LAK on r2SCAN geometries gives an O atom (bonded to 1 In and 2 Ga; 2.93 Å from the defect) at an O vacancy holding two H (charge 0; as two H on metals; the missing O was bonded to 3 Zn; nearest metals Zn at 1.6 Å, Zn at 2.1 Å, Zn at 2.3 Å, Zn at 3.1 Å and In at 3.7 Å) in amorphous InGaZnO4 (cooled at 270 K/ps) (remark: such values missed their lab check; a learned potential made the glass) a ¹⁷O quadrupolar coupling constant C_Q of 4.40 MHz.